Simulation summary

InGaZnO4 (amorphous, low density, 4.75 g/cm³), O atom (bonded to 2 In and 2 Ga at 1.99 to 2.27 Å), no defects, quench #5
functional: r2SCAN with semicore states
remark: such values missed their lab check; a learned potential made the glass
oxygen-17 quadrupolar coupling C_Q: 2.41 MHz